compound & system & functional & remark & result \\
\hline
tetragonal (P42/nmc) HfO2 with Sc on 3.12% of the cation sites and P on 3.12% of the cation sites & stress-free, one quasi-random Hf30ScPO64 cell & r2SCAN+rVV10 & not checked against measurements & shortest edge of the pseudocubic cell 5.047 Å; middle edge of the pseudocubic cell 5.049 Å; longest edge of the pseudocubic cell 5.171 Å \\
amorphous indium zinc oxide with an atomic In:Zn ratio of 1:5 & O atom (neighbours Zn at 1.89 Å (which has 4 O), Zn at 1.95 Å (4 O), Zn at 1.97 Å (4 O), Zn at 2.07 Å (4 O); 3.86 Å from the defect) at an O vacancy (charge 0; the missing O was bonded to 2 In and 2 Zn; nearest metals In at 1.5 Å, Zn at 2.0 Å, In at 2.5 Å, Zn at 2.5 Å and Zn at 3.3 Å) & DFT-r2SCAN & such values missed their lab check; a learned potential made the glass; includes a lasting rearrangement of the glass & quadrupole coupling C_Q of ¹⁷O 1.37 MHz; field-gradient asymmetry η 0.72 \\
surface reaction Ru(dmbd)(CO)3* -> Ru(CH3C(CH)C(CH2)CH3)(CO)3* + H* over the (0001) facet of Ru precovered with 3.8 CO per nm² & 1.59 nm² cell, dmbd: 2,3-dimethylbutadiene & harmonic transition-state theory on optB88-vdW//rev-vdW-DF2 & the same calculation in rev-vdW-DF2 missed its lab check on clean surfaces' barriers; a ligand is bound by another atom than usual; an adsorbed state may be short-lived; may be too fast, as any rise to the separated fragments isn't counted & log10 of the forward rate constant in s⁻¹ (200 °C) 10.1; log10 of the forward rate constant in s⁻¹ (300 °C) 10.6; log10 of the forward rate constant in s⁻¹ (400 °C) 11.0 \\
V_O+H near the interface of the HfO2/SiO2/Si(001) stack (model 2) & in amorphous SiO2, 1.0 Å from interface 1, where the upper (001) face of Si meets SiO2 & TASK & one site in one model; one charge is only metastable; the same calculation in HSE06 missed its lab check & transition level above valence band of Si (0/-1) 1.21 eV \\
silicon-rich hydrogenated amorphous silicon nitride (SiN:H) with 13% H (modelled as Si52N56H16) & reaction Si-H + NH3 → Si-NH2 + H2 of one molecule with one Si-H bond, at one 1.49 Å bond picked as typical, with the attacked Si bonded to 1 H, 2 N and 1 Si, and the leaving H to 1 Si & PBE0-D3(BJ) on r2SCAN+rVV10 geometries & the glass is a bond-switching model; a higher saddle may lie on the way & computed gap of the cell at Γ (at the transition state) 3.90 eV \\
chlorinated monoclinic HfO2(-111), with 9.2 Cl per nm² & reaction Hf(NH2)4* → Hf vacancy + Hf(NH2)4(g) at a top Hf atom (originally bonded to 4 O and 3 Cl), 1.31 nm² cell & HSE06-D3(BJ)//r2SCAN+rVV10 & not checked against measurements; includes the strain of a crowded layer; may include a rearrangement of the surface & desorption energy of the etch product 4.74 eV \\
α-cristobalite SiO2(101) surface with 4.9 single silanol groups/nm² & reaction O-Zr(NEtMe)2(OH)* + H2O → O-Zr(NEtMe)(OH)2* + HNEtMe (co-reactant's ligand exchange; following O-H* + Zr(NEtMe)4 → O-Zr(NEtMe)3* + HNEtMe and then O-Zr(NEtMe)3* + H2O → O-Zr(NEtMe)2(OH)* + HNEtMe; the grafted Zr is bonded to one O and one OH of the surface), 1.63 nm² surface cell & transition-state theory on rev-vdW-DF2//r2SCAN+rVV10 & r2SCAN+rVV10 missed its lab check on barriers & log10 of the rate of crossing the barrier in s⁻¹ (from the gas at 1 Torr, per free site, 400 °C) 4.6; log10 of the rate constant of crossing the barrier in s⁻¹ (from the adsorbed state, 100 °C) 8.5; log10 of the rate constant of crossing the barrier in s⁻¹ (from the adsorbed state, 200 °C) 9.2; log10 of the rate constant of crossing the barrier in s⁻¹ (from the adsorbed state, 300 °C) 9.6; log10 of the rate constant of crossing the barrier in s⁻¹ (from the adsorbed state, 400 °C) 9.9 \\
amorphous multicomponent oxide with In, Ga and Zn cations in a mole ratio of 5:1:6 & Zn atom (bonded to 3 O; to 4 O without the defect; 1.63 Å from the defect) at an O vacancy (charge 0; the missing O was bonded to 1 In, 1 Ga and 2 Zn; nearest metals Ga at 1.4 Å, Zn at 1.6 Å, Zn at 1.7 Å, In at 2.7 Å and Zn at 3.3 Å) & DFT-r2SCAN & not checked against measurements; a learned potential made the glass; with the core hole its sign may differ & initial-state Zn 1s binding-energy shift (relative to its element's mean in the defect-free film) 1.21 eV; initial-state Zn 1s binding-energy shift (relative to the same atom without the defect) 0.95 eV \\
CO-precovered (11.2 nm⁻²), Al-terminated RuAl(100) with adsorbed CH3 & 1.07 nm² surface supercell & optB88-vdW//rev-vdW-DF2 & the same calculation in rev-vdW-DF2 missed its lab check on clean surfaces; the layer rearranges into a higher form than its reference, and a lower one may exist & adsorption energy (negative if bound) -0.98 eV; change in adsorption energy from the clean surface (positive if weaker) 1.41 eV \\
(100) LiF surface & ligand transfer F* + SiF3Cl → Cl* + SiF4, which hands Cl to a top Li atom (originally bonded to 5 F), surface unit cell of 1.18 nm² & HSE06-D3(BJ)//r2SCAN+rVV10 & r2SCAN+rVV10 missed its lab check on barriers; a lower path may exist & activation barrier (from the adsorbed state) 0.62 eV; transition-state energy (relative to the separated reactants) 0.13 eV; reverse barrier (from the adsorbed products) 0.86 eV; overall barrier (largest rise from any state to a later one, desorption included) 0.62 eV \\
clean (100) surface of TiN & C atom (in C6H14N; bonded to 3 H and C; one of 4 alike) of the adsorbed product of the step SiH3* → SiH2* + H* (earlier: SiH3(NiPr2) dissociates at its bond to NiPr2), areal coverage of 0.86 per square nanometer & r2SCAN ΔSCF on r2SCAN+rVV10 geometries & not checked against measurements; the product may have lower forms; the hole is probably overscreened in this small cell & core-level C 1s binding-energy shift (relative to C bonded to 3 H and C in gaseous SiH3(NiPr2), after adding the adsorbate-free surface's work function) -2.10 eV; final-state (screening) part of the C 1s shift (relative to C bonded to 3 H and C in gaseous SiH3(NiPr2), after adding the adsorbate-free surface's work function) -1.65 eV \\
La segregated at the Σ5 (210)[001] symmetric tilt grain boundary in bcc Mo & 0.89 nm² per solute atom & RPBE & only its sign in r2SCAN was checked against measurements & Rice-Wang change in the work of separation per solute atom (negative if embrittling) (solute left where the cleavage finds it) -1.79 eV \\